formula	case	functional	remark	result
trisilylamine adsorbed on hydroxylated monoclinic HfO2(-111), with 2.3 terminal OH, 2.3 bridging OH and 2.3 H2O per nm²	coverage 0.76 per nm², intact	rev-vdW-DF2//r²SCAN+rVV10	not checked against measurements	adsorption energy, negative when adsorption is favourable -0.35 eV
trisilylamine adsorbed on bare bixbyite In2O3(111)	coverage 0.56 per nm², intact	rev-vdW-DF2//r²SCAN+rVV10	not checked against measurements; at best metastable, as a reacted form is lower in r2SCAN+rVV10	adsorption energy, negative when adsorption is favourable -1.00 eV
CO adsorbed on the clean Ru(10-10) surface	coverage 1.09 per nm², intact	RPBE	the same calculation in r2SCAN+rVV10 missed its lab check	adsorption energy, negative when adsorption is favourable -1.81 eV
O2 adsorbed on a fluorinated anatase TiO2(001) surface with 4.7 F per nm² in terminal (singly coordinated) sites	coverage 0.78 per nm², intact	HSE06-D3//r²SCAN+rVV10	not checked against measurements; the real surface's reconstruction is left out	adsorption energy, negative when adsorption is favourable -0.13 eV
CH3 on CoSi(100), Co/Si-terminated, precovered with CH3 at 6.8 nm⁻²	1.17 nm² cell	r²SCAN+rVV10//rev-vdW-DF2	the same calculation in rev-vdW-DF2 missed its lab check on clean surfaces; the layer rearranges into a higher form than its reference, and a lower one may exist; the slab's lower magnetic state isn't used	surface binding energy of the adsorbate, E_b (negative if bound) -1.33 eV; change in adsorbate binding energy from the clean surface (positive = weakened, negative = strengthened) 0.94 eV
SiMe3(NHSiMe3) adsorbed on bare bixbyite Y2O3(111)	coverage 0.52 per nm², intact	ωB97M-V//r²SCAN+rVV10	not checked against measurements	adsorption energy, negative when adsorption is favourable -1.65 eV
atomic Cl adsorbed on Si-terminated NbSi2(10-12) precovered with 3.9 SiCl per nm²	1.53 nm² cell	optB88-vdW//rev-vdW-DF2	the same calculation in rev-vdW-DF2 missed its lab check on clean surfaces	surface binding energy of the adsorbate, E_b (negative if bound) -3.28 eV; change in adsorbate binding energy from the clean surface (positive = weakened, negative = strengthened) 0.39 eV
acetylacetone (enol) adsorbed on fluorinated α-Al2O3(0001), with 5.1 terminal F and 5.1 bridging F per nm²	coverage 0.73 per nm², intact	r²SCAN+rVV10	not checked against measurements; a bond of the surface opens	adsorption energy, negative when adsorption is favourable -1.89 eV
AlCl3 adsorbed on Al-terminated RuAl(100) precovered with 2.5 Me-amd per nm²	1.61 nm² cell, Me-amd: N,N'-dimethylacetamidinate	r²SCAN+rVV10//rev-vdW-DF2	the same calculation in rev-vdW-DF2 missed its lab check on clean surfaces; the layer rearranges into a higher form than its reference, and a lower one may exist	surface binding energy of the adsorbate, E_b (negative if bound) -2.59 eV
GaMe3 adsorbed on GaN(0001), with three Cl for every four top Ga atoms	coverage 0.95 per nm², intact	rev-vdW-DF2//r²SCAN+rVV10	not checked against measurements; partly dissociated, with a bond stretched by over 18%; the slab has an unscreened polarization field; at best metastable, as a reacted form is lower in r2SCAN+rVV10; a bond of the surface opens	adsorption energy, negative when adsorption is favourable -0.46 eV
Ti(CH3CH(CH3)O)4 adsorbed on Si/Ti-terminated Ti5Si3(0001)	-	RPBE//rev-vdW-DF2	the same calculation in rev-vdW-DF2 missed its lab check	surface binding energy of the adsorbate, E_b (negative if bound) -0.95 eV; reaction energy to form it from solid titanium and gaseous CH4, H2O and H2 5.81 eV
Al(C2H5)2F adsorbed on Al-terminated NiAl(100)	-	r²SCAN+rVV10//rev-vdW-DF2	the same calculation in rev-vdW-DF2 missed its lab check; some starts fell apart, so it may be short-lived	surface binding energy of the adsorbate, E_b (negative if bound) -2.43 eV; reaction energy to form it from solid aluminum and gaseous CH4, HF and H2 -0.61 eV
Rh(acac)3 adsorbed on Al-precovered Rh(211) (5.6 Al/nm²)	1.78 nm² cell, acac: acetylacetonate	optB88-vdW//rev-vdW-DF2	the same calculation in rev-vdW-DF2 missed its lab check on clean surfaces	surface binding energy of the adsorbate, E_b (negative if bound) -3.06 eV; change in adsorbate binding energy from the clean surface (positive = weakened, negative = strengthened) -0.08 eV
SiCl4 adsorbed on the CO-precovered (6.9 nm⁻²), Ni/Si-terminated NiSi(111) surface	1.16 nm² cell	RPBE//rev-vdW-DF2	the same calculation in rev-vdW-DF2 missed its lab check on clean surfaces; the surface itself rearranges	surface binding energy of the adsorbate, E_b (negative if bound) 0.41 eV; change in adsorbate binding energy from the clean surface (positive = weakened, negative = strengthened) 0.17 eV
Ir(C2H4)2(C5H7O2) on NH-precovered Ir(211) (7.7 NH per nm²)	1.82 nm² cell, acac: acetylacetonate	optB88-vdW//rev-vdW-DF2	the same calculation in rev-vdW-DF2 missed its lab check on clean surfaces	surface binding energy of the adsorbate, E_b (negative if bound) -1.68 eV
SiHCl3 adsorbed on 4H-SiC(0001), with one H on each top Si atom	coverage 1.02 per nm², intact	r²SCAN+rVV10	not checked against measurements	adsorption energy, negative when adsorption is favourable -0.27 eV